r²SCAN+SOC run on BaRh6Ge4 (P-6m2), point defect Ge_i^×, calculated in a cell of 33 atoms finished: DOS within ~0.4 eV of E_F = 0.379 states/eV per atom
DFT-HSE06 run on Mg2YPd5 (I4/mmm), neutral Pd vacancy (next to 4 Mg, 6 Pd and 2 Y), 32-atom cell, from the pure elements (remark: doubtful: it includes the strain energy of another functional's geometry) finished: formation energy E_f = 1.95 eV
HISS+SOC run on RbLi2SbBr6 (R-3) finished: conduction-band effective mass = 0.99 mₑ
mBEEF run on MgScNi (Cmcm), (001) face, film thickness 3.8 Å finished: vacuum work function = 3.62 eV
DFT (LDA) run on Hf2S2SeTe (Pm) (remark: doubtful: it includes the strain energy of another functional's geometry) finished: formation energy per atom = -1.36 eV atom⁻¹
DFT-HSE06 run on Sr2Ca2Pt2Pd (R3m) finished: DOS within ~0.4 eV of E_F = 0.271 states/eV per atom, G_H = 20.85 GPa, modulus of elasticity (Hill average) = 54.29 GPa, highest Γ-point phonon frequency of the simulation cell = 180.4 cm⁻¹, ΔE_mix vs. R-3m Ca4Pt2Pd and R-3m Sr4Pt2Pd = 23.17 meV per atom, ν_H = 0.302
DFT-PBEsol run on RbAmO2F2 (R-3m) finished: lattice constant a = 4.230 Å, c = 19.78 Å, ρ = 6.474 g/cm^3, average nearest-neighbor distance = 2.208 Å, min. internuclear distance = 1.829 Å
HISS run on TiHfCN (P4mm) finished: DOS within ~0.4 eV of E_F = 0.209 states/eV per atom
DFT-PBEsol run on PrCu2Si2 (I4/mmm), (100) face, film thickness 4.0 Å finished: average nearest-neighbor distance = 2.462 Å, geometric slab thickness excluding atomic radii = 2.147 Å, min. internuclear distance = 2.333 Å
HISS run on ScGeO, (100) film, about 7 Å thick (on the ordered crystal's own axes), with La for the outermost Sc finished: computed E_gap = 0.00 eV
rev-vdW-DF2 run on Ga3BiSb2Se6Te3 (P31m) finished: volume per atom = 26.5 Å3/atom
WC run on LaRhPdP2, (100) film, about 8 Å thick (on the ordered crystal's own axes) finished: DOS within ~0.2 eV of E_F = 0.607 states/eV per atom